Relaxed structures from a DFT study of H on N's site at the threading edge (a-type) dislocation in GaN (P63mc)

They can include metastable forms and reference structures, such as a clean host or a free molecule. Learned potentials proposed many of the starting structures, and made any amorphous part.

The defect in the dipole's cell (Ga340HN339), relaxed in r2SCAN:
680
Lattice="27.1075 0 -0.0001 1.6682 27.6389 -0.0003 0 0 10.3674" pbc="T T T"
Ga 19.482 0.193 0.006
Ga 22.839 0.232 0.005
Ga 16.121 0.283 0.006
Ga 26.232 0.385 0.006
Ga 12.723 0.485 0.007
Ga 2.533 0.563 0.007
Ga 5.941 0.703 0.007
Ga 9.32 0.676 0.007
Ga 17.841 2.938 0.001
Ga 21.154 2.91 0.001
Ga 24.481 2.976 0.001
Ga 0.744 3.119 0.001
Ga 14.502 3.059 0.001
Ga 4.166 3.308 0
Ga 11.1 3.266 0.001
Ga 7.635 3.458 0.003
Ga 1.479 17.235 -0.001
Ga 13.735 17.243 0.001
Ga 23.874 19.729 0.003
Ga 18.44 19.751 0.005
Ga 26.905 19.942 0.003
Ga 15.407 19.965 0.005
Ga 2.962 20.093 0.005
Ga 12.254 20.11 0.007
Ga 21.127 22.328 0.05
Ga 24.725 22.528 0.009
Ga 17.56 22.562 0.011
Ga 28.123 22.718 0.008
Ga 14.182 22.762 0.01
Ga 4.327 22.876 0.014
Ga 10.893 22.904 0.015
Ga 7.615 22.966 0.008
Ga 19.435 25.131 0.012
Ga 22.848 25.107 0.012
Ga 16.009 25.342 0.01
Ga 26.28 25.28 0.009
Ga 2.57 25.469 0.01
Ga 12.628 25.544 0.01
Ga 5.938 25.611 0.011
Ga 9.288 25.64 0.011
Ga 21.164 19.187 0.124
Ga 6.287 20.268 0.06
Ga 8.942 20.273 0.061
N 18.026 8.43 1.947
N 21.158 8.385 1.947
N 24.295 8.434 1.946
N 14.931 8.564 1.944
N 27.401 8.576 1.942
N 3.315 8.795 1.93
N 11.914 8.774 1.933
N 6.133 9.187 1.875
N 9.095 9.165 1.879
N 19.625 11.179 1.938
N 22.692 11.178 1.938
N 16.586 11.31 1.939
N 25.738 11.309 1.937
N 1.624 11.538 1.932
N 13.597 11.531 1.934
N 4.559 11.822 1.91
N 10.667 11.809 1.912
N 7.617 11.93 1.901
N 21.158 13.923 1.927
N 18.142 14.036 1.932
N 24.178 14.025 1.93
N 15.174 14.291 1.937
N 27.149 14.286 1.935
N 3.022 14.527 1.924
N 12.198 14.524 1.926
N 6.073 14.646 1.907
N 9.156 14.646 1.908
N 19.672 16.717 1.916
N 22.646 16.7 1.913
N 16.748 17.042 1.939
N 25.571 17.023 1.936
N 1.46 17.248 1.94
N 13.755 17.259 1.942
N 4.513 17.393 1.926
N 10.71 17.398 1.927
N 7.613 17.453 1.867
N 21.166 19.479 1.917
N 18.414 19.779 1.935
N 23.903 19.755 1.932
N 15.413 19.977 1.946
N 26.901 19.951 1.943
N 2.893 20.092 1.948
N 19.482 0.17 1.973
N 22.835 0.204 1.972
N 16.126 0.257 1.973
N 26.23 0.349 1.97
N 2.532 0.525 1.972
N 12.727 0.452 1.974
N 9.32 0.65 1.978
N 5.941 0.677 1.978
N 17.841 2.918 1.965
N 21.153 2.891 1.964
N 14.503 3.034 1.967
N 24.48 2.951 1.964
N 0.746 3.087 1.965
N 11.101 3.234 1.972
N 4.166 3.274 1.971
N 7.636 3.446 1.985
N 19.528 5.627 1.958
N 22.785 5.635 1.957
N 16.267 5.699 1.959
N 26.065 5.72 1.958
N 12.966 5.848 1.963
N 2.283 5.877 1.961
N 5.702 6.147 1.97
N 9.562 6.117 1.972
N 12.323 20.112 1.951
N 6.023 20.194 2.013
N 9.202 20.202 2.016
N 21.132 22.315 2.007
N 17.559 22.539 1.975
N 24.728 22.503 1.973
N 14.182 22.748 1.97
N 28.124 22.7 1.967
N 4.328 22.849 1.973
N 7.614 22.915 1.973
N 10.891 22.88 1.976
N 19.439 25.109 1.983
N 22.845 25.083 1.982
N 26.278 25.248 1.973
N 16.013 25.314 1.975
N 2.57 25.434 1.972
N 12.629 25.516 1.975
N 5.94 25.576 1.974
N 9.284 25.609 1.976
Ga 6.066 16.473 2.543
Ga 9.159 16.472 2.544
Ga 19.491 2.021 2.596
Ga 16.151 2.107 2.596
Ga 22.826 2.052 2.595
Ga 26.194 2.186 2.597
Ga 12.765 2.297 2.599
Ga 2.491 2.363 2.6
Ga 5.926 2.535 2.603
Ga 9.338 2.509 2.603
Ga 21.157 4.733 2.593
Ga 17.881 4.761 2.593
Ga 24.443 4.791 2.592
Ga 0.657 4.921 2.592
Ga 14.582 4.875 2.593
Ga 4.052 5.11 2.596
Ga 11.209 5.074 2.597
Ga 7.646 5.31 2.636
Ga 16.432 7.538 2.592
Ga 19.577 7.467 2.593
Ga 22.741 7.474 2.592
Ga 25.896 7.556 2.591
Ga 1.897 7.699 2.59
Ga 13.334 7.675 2.591
Ga 4.908 7.907 2.585
Ga 10.321 7.883 2.588
Ga 21.159 10.217 2.591
Ga 18.068 10.264 2.591
Ga 24.252 10.268 2.591
Ga 15.022 10.405 2.589
Ga 27.307 10.414 2.587
Ga 3.192 10.635 2.579
Ga 12.033 10.617 2.58
Ga 6.112 10.974 2.572
Ga 9.114 10.959 2.574
Ga 19.622 13 2.588
Ga 22.694 12.999 2.588
Ga 16.588 13.143 2.588
Ga 25.735 13.139 2.587
Ga 1.607 13.382 2.58
Ga 13.613 13.377 2.581
Ga 4.575 13.633 2.575
Ga 10.648 13.623 2.575
Ga 7.614 13.728 2.568
Ga 21.155 15.726 2.582
Ga 24.194 15.841 2.584
Ga 18.124 15.855 2.585
Ga 15.182 16.137 2.588
Ga 27.14 16.129 2.586
Ga 3.027 16.355 2.582
Ga 12.193 16.354 2.584
Ga 19.709 18.526 2.569
Ga 22.61 18.504 2.567
Ga 16.845 18.888 2.591
Ga 25.47 18.866 2.589
Ga 1.385 19.085 2.59
Ga 13.827 19.097 2.592
Ga 4.483 19.223 2.592
Ga 10.74 19.228 2.595
Ga 7.614 19.286 2.59
Ga 19.21 21.496 2.584
Ga 23.073 21.461 2.582
Ga 15.796 21.783 2.589
Ga 26.5 21.751 2.586
Ga 2.717 21.914 2.596
Ga 12.495 21.937 2.598
Ga 5.985 22.024 2.615
Ga 9.243 22.033 2.616
Ga 21.138 24.182 2.597
Ga 24.606 24.333 2.595
Ga 17.675 24.374 2.596
Ga 28.024 24.526 2.598
Ga 14.273 24.583 2.599
Ga 4.284 24.679 2.602
Ga 7.617 24.748 2.604
Ga 10.935 24.715 2.604
Ga 22.831 26.945 2.597
Ga 19.458 26.971 2.597
Ga 26.232 27.087 2.598
Ga 16.055 27.159 2.598
Ga 2.531 27.267 2.6
Ga 5.93 27.418 2.601
Ga 12.656 27.361 2.601
Ga 9.293 27.455 2.602
Ga 7.608 8.447 2.704
N 24.441 4.808 4.55
N 16.44 7.532 4.538
N 19.579 7.467 4.54
N 22.739 7.475 4.539
N 25.888 7.554 4.536
N 1.877 7.688 4.528
N 13.353 7.661 4.531
N 4.871 7.88 4.514
N 10.355 7.856 4.517
N 7.606 8.155 4.497
N 21.158 10.209 4.533
N 18.063 10.251 4.533
N 24.257 10.257 4.531
N 15.015 10.385 4.53
N 27.314 10.396 4.528
N 3.199 10.614 4.518
N 12.025 10.594 4.521
N 6.125 10.933 4.489
N 9.1 10.915 4.492
N 19.614 12.984 4.525
N 22.7 12.983 4.524
N 16.571 13.119 4.527
N 25.751 13.117 4.525
N 1.622 13.358 4.523
N 13.598 13.352 4.525
N 4.587 13.607 4.505
N 10.636 13.595 4.507
N 7.614 13.706 4.495
N 21.154 15.701 4.511
N 18.104 15.826 4.517
N 24.213 15.813 4.515
N 15.172 16.112 4.531
N 27.15 16.106 4.529
N 3.035 16.334 4.525
N 12.184 16.332 4.527
N 6.063 16.443 4.475
N 9.162 16.442 4.476
N 22.639 18.448 4.48
N 19.676 18.468 4.484
N 25.46 18.844 4.531
N 16.853 18.865 4.534
N 1.379 19.07 4.541
N 13.833 19.08 4.543
N 4.478 19.204 4.547
N 7.614 19.237 4.545
N 10.744 19.208 4.549
N 19.491 2.042 4.56
N 16.149 2.13 4.561
N 22.828 2.076 4.559
N 26.196 2.216 4.558
N 12.762 2.326 4.564
N 2.492 2.396 4.562
N 9.335 2.532 4.573
N 5.927 2.559 4.573
N 21.158 4.748 4.55
N 17.883 4.775 4.551
N 0.651 4.943 4.551
N 14.587 4.892 4.553
N 4.047 5.136 4.559
N 11.212 5.098 4.561
N 7.641 5.322 4.594
N 19.209 21.519 4.571
N 23.074 21.49 4.569
N 15.804 21.791 4.562
N 26.492 21.763 4.56
N 2.711 21.921 4.562
N 12.501 21.941 4.564
N 5.989 22.018 4.575
N 9.24 22.024 4.577
N 21.138 24.194 4.58
N 17.674 24.405 4.568
N 24.606 24.367 4.566
N 14.271 24.606 4.565
N 28.024 24.555 4.563
N 4.289 24.698 4.566
N 10.932 24.728 4.567
N 7.618 24.761 4.567
N 19.456 26.993 4.568
N 22.831 26.968 4.568
N 26.235 27.121 4.563
N 16.05 27.189 4.566
N 2.536 27.299 4.564
N 5.934 27.444 4.567
N 12.65 27.386 4.568
N 9.291 27.477 4.568
Ga 6.163 9.131 5.147
Ga 9.062 9.108 5.149
Ga 6.075 14.628 5.15
Ga 7.613 17.375 5.093
Ga 19.482 0.193 5.19
Ga 22.839 0.232 5.189
Ga 16.121 0.284 5.19
Ga 26.234 0.382 5.19
Ga 12.721 0.482 5.191
Ga 2.536 0.558 5.191
Ga 5.941 0.699 5.192
Ga 9.317 0.671 5.191
Ga 17.841 2.938 5.185
Ga 21.154 2.91 5.185
Ga 24.482 2.975 5.185
Ga 0.746 3.117 5.185
Ga 14.501 3.058 5.185
Ga 4.166 3.307 5.184
Ga 11.098 3.265 5.185
Ga 7.635 3.457 5.186
Ga 19.53 5.636 5.181
Ga 22.785 5.645 5.181
Ga 16.271 5.706 5.179
Ga 26.061 5.731 5.178
Ga 2.276 5.889 5.172
Ga 12.973 5.855 5.173
Ga 9.56 6.139 5.168
Ga 5.703 6.175 5.167
Ga 18.027 8.421 5.182
Ga 21.158 8.38 5.182
Ga 24.294 8.428 5.181
Ga 14.935 8.548 5.18
Ga 27.397 8.562 5.179
Ga 11.922 8.749 5.175
Ga 3.306 8.773 5.173
Ga 19.621 11.164 5.182
Ga 22.697 11.164 5.182
Ga 16.575 11.29 5.181
Ga 25.748 11.29 5.18
Ga 1.633 11.515 5.173
Ga 13.587 11.506 5.174
Ga 4.577 11.792 5.161
Ga 10.648 11.777 5.162
Ga 7.616 11.903 5.157
Ga 21.157 13.902 5.181
Ga 18.127 14.011 5.182
Ga 24.193 14.002 5.181
Ga 15.158 14.266 5.177
Ga 27.165 14.262 5.176
Ga 3.036 14.502 5.171
Ga 12.184 14.498 5.172
Ga 9.153 14.626 5.15
Ga 19.657 16.673 5.18
Ga 22.66 16.659 5.179
Ga 16.739 17.02 5.181
Ga 25.579 17.004 5.18
Ga 1.468 17.23 5.182
Ga 13.747 17.238 5.183
Ga 4.523 17.372 5.174
Ga 10.699 17.375 5.175
Ga 23.865 19.729 5.187
Ga 18.449 19.752 5.189
Ga 26.88 19.941 5.189
Ga 15.433 19.964 5.191
Ga 2.883 20.085 5.2
Ga 12.332 20.102 5.202
Ga 6.03 20.171 5.172
Ga 9.194 20.177 5.173
Ga 21.128 22.328 5.233
Ga 24.722 22.529 5.193
Ga 17.563 22.564 5.195
Ga 28.117 22.72 5.192
Ga 14.187 22.764 5.193
Ga 4.327 22.859 5.2
Ga 7.614 22.923 5.206
Ga 10.892 22.886 5.201
Ga 19.436 25.132 5.196
Ga 22.847 25.107 5.196
Ga 16.01 25.343 5.194
Ga 26.279 25.281 5.193
Ga 2.574 25.462 5.194
Ga 12.624 25.536 5.194
Ga 5.943 25.597 5.195
Ga 9.283 25.627 5.196
Ga 21.164 19.185 5.31
N 7.613 17.32 7.001
N 17.841 2.918 7.149
N 21.153 2.89 7.148
N 24.481 2.95 7.148
N 0.746 3.086 7.149
N 19.528 5.627 7.141
N 22.785 5.635 7.141
N 16.267 5.698 7.143
N 26.065 5.719 7.142
N 12.966 5.846 7.146
N 2.283 5.876 7.144
N 18.026 8.429 7.131
N 21.158 8.385 7.131
N 24.295 8.434 7.13
N 14.931 8.564 7.128
N 27.4 8.575 7.126
N 3.314 8.793 7.113
N 11.915 8.771 7.116
N 6.133 9.183 7.059
N 9.095 9.162 7.062
N 19.625 11.179 7.122
N 22.692 11.178 7.121
N 16.586 11.31 7.122
N 25.737 11.309 7.121
N 1.623 11.538 7.116
N 13.598 11.53 7.118
N 4.557 11.814 7.091
N 10.669 11.801 7.093
N 7.617 11.921 7.084
N 21.158 13.923 7.111
N 18.142 14.036 7.115
N 24.178 14.025 7.114
N 15.174 14.291 7.121
N 27.149 14.286 7.119
N 3.021 14.525 7.11
N 12.2 14.522 7.112
N 6.065 14.626 7.086
N 9.163 14.625 7.087
N 19.672 16.717 7.1
N 22.646 16.7 7.097
N 16.746 17.042 7.123
N 25.572 17.023 7.12
N 1.463 17.248 7.123
N 13.751 17.258 7.125
N 4.526 17.385 7.119
N 10.697 17.391 7.12
N 21.166 19.478 7.104
N 18.412 19.778 7.12
N 23.905 19.755 7.117
N 26.907 19.95 7.13
N 15.406 19.976 7.133
N 2.911 20.085 7.148
N 6.06 20.158 7.144
N 9.163 20.165 7.146
N 19.482 0.169 7.157
N 22.836 0.203 7.156
N 16.125 0.256 7.157
N 26.232 0.346 7.153
N 12.725 0.45 7.157
N 2.533 0.523 7.155
N 9.319 0.648 7.162
N 5.941 0.675 7.162
N 14.502 3.033 7.151
N 11.101 3.233 7.155
N 4.166 3.272 7.154
N 7.636 3.445 7.168
N 5.701 6.146 7.154
N 9.563 6.115 7.156
N 12.304 20.105 7.151
N 21.132 22.315 7.191
N 17.557 22.539 7.159
N 24.73 22.502 7.157
N 14.178 22.745 7.154
N 28.127 22.697 7.151
N 4.337 22.833 7.153
N 7.613 22.906 7.157
N 10.881 22.864 7.155
N 19.439 25.108 7.167
N 22.846 25.083 7.166
N 26.279 25.247 7.157
N 16.012 25.312 7.159
N 2.574 25.428 7.154
N 12.624 25.51 7.158
N 5.941 25.572 7.157
N 9.283 25.605 7.159
Ga 7.612 19.143 7.587
Ga 7.614 13.718 7.746
Ga 6.069 16.438 7.734
Ga 9.156 16.437 7.735
Ga 19.491 2.021 7.779
Ga 16.151 2.106 7.78
Ga 22.826 2.051 7.779
Ga 26.195 2.184 7.78
Ga 12.765 2.296 7.782
Ga 2.491 2.362 7.783
Ga 5.926 2.534 7.786
Ga 9.338 2.508 7.786
Ga 21.157 4.733 7.777
Ga 17.881 4.761 7.777
Ga 24.443 4.79 7.776
Ga 0.657 4.92 7.776
Ga 14.582 4.874 7.776
Ga 4.052 5.109 7.779
Ga 11.209 5.073 7.78
Ga 7.646 5.309 7.819
Ga 16.432 7.537 7.776
Ga 19.577 7.467 7.776
Ga 22.741 7.474 7.776
Ga 25.896 7.556 7.775
Ga 1.896 7.697 7.773
Ga 13.335 7.673 7.775
Ga 4.907 7.905 7.769
Ga 10.322 7.881 7.771
Ga 21.159 10.217 7.775
Ga 18.069 10.264 7.775
Ga 24.252 10.268 7.774
Ga 15.022 10.405 7.773
Ga 27.306 10.414 7.771
Ga 3.19 10.631 7.762
Ga 12.035 10.614 7.763
Ga 6.11 10.97 7.756
Ga 9.116 10.954 7.757
Ga 19.622 13 7.772
Ga 22.694 12.999 7.772
Ga 16.588 13.143 7.772
Ga 25.735 13.139 7.771
Ga 1.605 13.381 7.765
Ga 13.615 13.377 7.767
Ga 4.571 13.622 7.754
Ga 10.652 13.612 7.755
Ga 21.155 15.726 7.766
Ga 24.195 15.841 7.767
Ga 18.123 15.855 7.768
Ga 15.18 16.138 7.771
Ga 27.142 16.129 7.77
Ga 3.029 16.354 7.768
Ga 12.19 16.354 7.77
Ga 19.707 18.525 7.754
Ga 22.611 18.503 7.752
Ga 16.841 18.888 7.777
Ga 25.473 18.865 7.774
Ga 1.393 19.082 7.781
Ga 13.818 19.095 7.783
Ga 4.51 19.215 7.805
Ga 10.711 19.221 7.806
Ga 19.208 21.496 7.769
Ga 23.075 21.461 7.768
Ga 15.793 21.782 7.774
Ga 26.503 21.75 7.772
Ga 2.721 21.912 7.783
Ga 12.49 21.936 7.786
Ga 5.998 22.004 7.797
Ga 9.229 22.013 7.798
Ga 21.138 24.181 7.781
Ga 24.607 24.332 7.779
Ga 17.674 24.373 7.78
Ga 28.026 24.524 7.782
Ga 14.27 24.58 7.783
Ga 4.289 24.67 7.787
Ga 7.617 24.745 7.788
Ga 10.93 24.706 7.788
Ga 22.831 26.944 7.781
Ga 19.458 26.97 7.781
Ga 26.233 27.086 7.782
Ga 16.054 27.157 7.782
Ga 2.533 27.263 7.783
Ga 5.93 27.415 7.785
Ga 12.654 27.357 7.784
Ga 9.293 27.453 7.785
Ga 7.608 8.443 7.888
H 7.598 18.476 9.139
N 19.491 2.042 9.744
N 16.15 2.13 9.744
N 22.827 2.076 9.742
N 26.194 2.219 9.741
N 12.763 2.329 9.747
N 2.49 2.4 9.746
N 21.158 4.748 9.734
N 17.883 4.775 9.735
N 24.44 4.809 9.733
N 0.65 4.944 9.734
N 14.588 4.893 9.736
N 4.046 5.136 9.743
N 11.213 5.099 9.745
N 16.44 7.533 9.721
N 19.579 7.468 9.723
N 22.739 7.476 9.723
N 25.887 7.555 9.719
N 1.875 7.687 9.712
N 13.354 7.66 9.714
N 4.87 7.878 9.697
N 10.357 7.854 9.701
N 7.606 8.153 9.681
N 21.158 10.209 9.716
N 18.063 10.252 9.716
N 24.257 10.258 9.715
N 15.015 10.386 9.714
N 27.313 10.397 9.712
N 3.196 10.61 9.702
N 12.028 10.591 9.704
N 6.122 10.928 9.673
N 9.102 10.911 9.676
N 19.614 12.985 9.709
N 22.701 12.984 9.708
N 16.57 13.121 9.711
N 25.753 13.119 9.709
N 1.623 13.363 9.708
N 13.596 13.356 9.71
N 4.579 13.594 9.687
N 10.643 13.583 9.689
N 7.614 13.693 9.677
N 21.154 15.703 9.695
N 18.1 15.828 9.701
N 24.217 15.815 9.699
N 15.163 16.117 9.716
N 27.158 16.11 9.713
N 3.051 16.349 9.709
N 12.167 16.347 9.711
N 6.051 16.399 9.679
N 9.172 16.401 9.68
N 22.644 18.45 9.665
N 19.671 18.47 9.669
N 25.477 18.846 9.716
N 16.837 18.867 9.719
N 1.426 19.078 9.73
N 13.785 19.088 9.732
N 15.797 21.79 9.746
N 26.498 21.762 9.744
N 2.721 21.926 9.745
N 12.492 21.946 9.747
N 5.979 22.088 9.742
N 9.251 22.095 9.743
N 24.607 24.366 9.75
N 14.271 24.606 9.749
N 28.025 24.555 9.747
N 4.281 24.717 9.748
N 10.939 24.748 9.75
N 7.618 24.8 9.748
N 26.235 27.12 9.746
N 16.051 27.189 9.749
N 2.532 27.306 9.746
N 5.931 27.456 9.75
N 9.336 2.536 9.756
N 5.927 2.563 9.756
N 7.641 5.323 9.777
N 4.635 19.247 9.751
N 10.588 19.251 9.753
N 19.205 21.518 9.755
N 23.078 21.489 9.753
N 21.137 24.193 9.763
N 17.673 24.404 9.751
N 19.456 26.993 9.752
N 22.831 26.967 9.751
N 12.654 27.393 9.751
N 9.294 27.488 9.751
Ga 6.162 9.128 10.331
Ga 9.062 9.104 10.333
Ga 4.573 11.784 10.347
Ga 10.652 11.77 10.348
Ga 7.617 11.893 10.34
Ga 6.066 14.591 10.343
Ga 9.16 14.59 10.344
Ga 7.61 17.265 10.312
Ga 19.53 5.636 10.365
Ga 22.784 5.646 10.365
Ga 16.272 5.707 10.363
Ga 26.06 5.732 10.362
Ga 2.275 5.889 10.355
Ga 12.974 5.855 10.357
Ga 9.56 6.138 10.352
Ga 5.702 6.174 10.351
Ga 18.027 8.422 10.366
Ga 21.158 8.381 10.366
Ga 24.294 8.429 10.364
Ga 14.935 8.549 10.364
Ga 27.397 8.562 10.362
Ga 11.923 8.748 10.359
Ga 3.305 8.771 10.357
Ga 19.621 11.165 10.366
Ga 22.696 11.165 10.365
Ga 16.575 11.291 10.365
Ga 25.748 11.291 10.363
Ga 1.633 11.517 10.356
Ga 13.587 11.508 10.357
Ga 21.157 13.903 10.365
Ga 18.126 14.012 10.365
Ga 24.193 14.003 10.364
Ga 15.156 14.269 10.361
Ga 27.167 14.265 10.36
Ga 3.04 14.51 10.353
Ga 12.18 14.506 10.354
Ga 19.655 16.674 10.364
Ga 22.661 16.66 10.363
Ga 16.733 17.021 10.365
Ga 25.585 17.005 10.364
Ga 4.545 17.398 10.355
Ga 10.677 17.402 10.356
